First-principles data

- ReTb₃B₇ [No. 63]: r²SCAN bare Drude plasma energy 1.83 eV, smallest principal Drude plasma energy ħω_p 1.56 eV, energy of the lowest-lying plasmon 18.76 eV, solar absorptance at zero transmittance 57 %, light transmittance τ_v of a 10 nm layer 32 %, hyperbolic bandwidth 0.00 eV
- B19′ CuZr martensite: r²SCAN bare Drude plasma energy 3.06 eV, smallest principal Drude plasma energy ħω_p 2.74 eV, energy of the lowest-lying plasmon 14.84 eV, Q_LSP (−ε′/ε″) at 633 nm 0.38, solar absorptance at zero transmittance 40 %, light transmittance τ_v of a 10 nm layer 29 %
- Zn₂Rh₂Ca [No. 127]: r²SCAN bare Drude plasma energy 3.89 eV, smallest principal Drude plasma energy ħω_p 3.56 eV, energy of the lowest-lying plasmon 11.69 eV, Q_LSP (−ε′/ε″) at 633 nm 0.16, solar absorptance at zero transmittance 44 %, light transmittance τ_v of a 10 nm layer 34 %
- Mo₅Ta₃ [No. 71]: r²SCAN bare Drude plasma energy 6.80 eV, smallest principal Drude plasma energy ħω_p 5.70 eV, energy of the lowest-lying plasmon 11.28 eV, Q_LSP (−ε′/ε″) at 633 nm 0.11, solar absorptance at zero transmittance 35 %, light transmittance τ_v of a 10 nm layer 17 %
- CuSeF [Pmn21]: r²SCAN bare Drude plasma energy 3.94 eV, smallest principal Drude plasma energy ħω_p 1.38 eV, energy of the lowest-lying plasmon 4.97 eV, transparency window width above the plasmon energy 0.16 eV, Q_LSP (−ε′/ε″) at 633 nm 0.29, solar absorptance at zero transmittance 44 %
- ordered CaIn₀.₅Al₀.₅ [No. 38]: r²SCAN bare Drude plasma energy 4.23 eV, smallest principal Drude plasma energy ħω_p 2.20 eV, energy of the lowest-lying plasmon 11.46 eV, Q_LSP (−ε′/ε″) at 633 nm 0.46, solar absorptance at zero transmittance 38 %, light transmittance τ_v of a 10 nm layer 33 %
- InCuPdMg [No. 216]: r²SCAN bare Drude plasma energy 8.19 eV, energy of the lowest-lying plasmon 2.22 eV, transparency window width above the plasmon energy 0.00 eV, Q_LSP (−ε′/ε″) at 633 nm 2.9, solar absorptance at zero transmittance 24 %, light transmittance τ_v of a 10 nm layer 62 %
- RuYLa [No. 107]: r2SCAN+rVV10 bare Drude plasma energy 2.43 eV, energy of the lowest-lying plasmon 11.64 eV, solar absorptance at zero transmittance 43 %, light transmittance τ_v of a 10 nm layer 25 %, hyperbolic bandwidth 0.00 eV, average interband ε₂ between 800 and 2500 nm 41